First-principles data

formula  space group  case  method  remark  result  expt.
LaSO(1 1 0)  Cmce, #64  10.7 Å slab  SevenNet-l3i5 (machine-learned potential)  -  specific surface energy 0.80 J/m²  -
HfTiH4  R-3m  -  PET-MAD-S 1.6 (machine-learned potential)  -  elastic modulus C44 24.23 GPa  -
YAgSb2(1 0 0)  P4/nmm, #129  6.4 Å slab  DFT (PBEsol)  doubtful  density of states N(E) averaged over approximately EF ± 0.2 eV 0.483 states/eV per atom  -
ordered Mg0.5Zn0.5O  R-3m, #166  F_O, 1/14 substitution  DFT (r2SCAN)  -  computed max. energy gap near EF 2.957 eV; computed ε(lowest unoccupied) − ε(highest occupied) 0.000 eV  Mg0.5Zn0.5O (alloy): band gap = 4.5 eV (film, metastable solid solution)
chalcopyrite copper gallium sulfide(1 1 0)  -  3.8 Å slab  PET-OMat-S (machine-learned potential)  -  specific surface energy 0.33 J/m²  -
ferric oxide(0001)  R-3c, #167  8.8 Å slab  DFT (PBEsol)  -  average nearest-neighbor distance 1.835 angstrom; film thickness measured between the outermost atomic centers 7.495 angstrom; min. internuclear distance 1.799 angstrom  -
FeCoB2(1 0 0)  Pmn21, #31  6.0 Å slab  DFT (PBEsol)  -  average nearest-neighbor distance 1.917 angstrom; film thickness measured between the outermost atomic centers 4.408 angstrom; min. internuclear distance 1.774 angstrom  -
ordered InTe0.5Se0.5  R3m, #160  nanosheet, number of layers: 2  DFT-LDA  -  computed direct gap Eg,dir 0.748 eV  -
FeSi-type RuSi  P213  Ge substituting for Si, 1 in 16  DFT-LDA  doubtful: it includes the strain energy of another functional's geometry  ΔE_sub 0.84 eV  -
Sb2Se2Te  R3m, #160  Sb_Se^0 (3-fold site), 35 atoms per supercell, pure elements as reference  PET-OMat-S+D3(BJ) (machine-learned potential)  -  defect formation enthalpy ΔHf 0.71 eV  -
Al2Ga4P3As3  Cm, #8  -  GFN1-xTB (tight binding)  -  bulk modulus K 59 GPa  -
SnSi2(1 1 0)  Imma, #74  H-passivated thin film, t = 7.7 Å  DFT (PBE)  -  surface energy referenced to the bulk and molecular H2 0.145 J/m²  -
BaAg2As2(1 0 0)  I4/mmm, #139  9.0 Å slab  DFT (PBEsol)  -  average nearest-neighbor distance 2.723 angstrom; film thickness measured between the outermost atomic centers 6.855 angstrom; min. internuclear distance 2.487 angstrom  -
P  -  Ge substituting for P in a sheet, 1 in 32  DFT (PBEsol)  -  EA 5.26 eV  -
rutile vanadium dioxide(1 0 0)  -  4.5 Å slab  DFT (PBEsol)  -  electron work function 5.41 eV  VO2 (P21/c): work function = 4.81 eV
In2AlPAs2(0 1 0)  Imm2, #44  6.2 Å slab  DFT (r2SCAN)  -  specific surface energy 0.69 J/m²  -
TaNbVN3  P3m1  -  DFT (r2SCAN)  -  unit cell dimension a 2.891 angstrom; lattice constant c 8.406 angstrom  -
IrCuAl4  I422, #97  Cd_Al, 1/16 substitution  DFT (r2SCAN)  -  ΔE_sub 0.99 eV  -
InAlO3  R3c, #161  Si_Al, 1/8 substitution  PBE+D3(BJ)  doubtful: it includes the strain energy of another functional's geometry  ΔE_sub 2.43 eV  -
PtS2  P-3m1  sheet, 1 layer  LDA+SOC  -  E_vac − E_VBM 6.48 eV  -
ordered In0.5Ga0.5Se  P-6m2, #187  V_In^0, 32 atoms per supercell, pure elements as reference  SevenNet-l3i5+D3(BJ) (machine-learned potential)  -  defect formation enthalpy ΔHf 1.70 eV  -
Si3GeSn2  P3m1, #156  Bi_Sn (site 1 of 2), 25% Bi substitution  DFT-LDA  -  density of states N(E) averaged over approximately EF ± 0.4 eV 0.255 states/eV per atom  -
galena (PbS)  Fm-3m  (001) surface, 14.8 Å film  DFT-LDA  -  EA 3.90 eV  PbS (Fm-3m): electron affinity = 4.6 eV (300 K)
ordered IrIn1.25Ga0.75  P-43m, #215  -  vdW-DF-C09  -  density of states N(E) averaged over approximately EF ± 0.4 eV 0.443 states/eV per atom  -
HfCd(1 1 0)  P4/nmm, #129  6.4 Å slab  DFT (PBE)  doubtful  density of states N(E) averaged over approximately EF ± 0.2 eV 1.152 states/eV per atom  -
ordered Sn0.5Ge0.5O2(0 1 0)  P21212, #18  5.1 Å slab  PBE+D3(BJ)  -  E_vac − E_VBM 7.20 eV  -
ordered AlAs0.25P0.75  P-43m, #215  -  PET-OMat-S (machine-learned potential)  -  atomic volume 21.5 Å3/atom  -
Zr2NiP(0 1 0)  P21/m, #11  5.5 Å slab  MACE-MPA-0 (machine-learned potential)  -  specific surface energy 1.87 J/m²  -
AgCuAl2  P2/m, #10  V_Cu^0, 32 atoms per supercell, pure elements as reference  MACE-MPA-0 (machine-learned potential)  -  defect formation enthalpy ΔHf 0.61 eV  -
Cu2TlTe2  I4/mmm, #139  -  DFT (PBEsol)  -  density of states N(E) averaged over approximately EF ± 0.4 eV 0.347 states/eV per atom  -
Cu3Sn  Pmmn  (100) surface, 4.3 Å film  revPBE  doubtful: it includes the strain energy of another functional's geometry  specific surface energy 0.71 J/m²  -
Li3Ag  P63/mmc, #194  Pd_Ag, 25% Pd substitution  DFT-LDA  -  density of states N(E) averaged over approximately EF ± 0.4 eV 0.343 states/eV per atom  -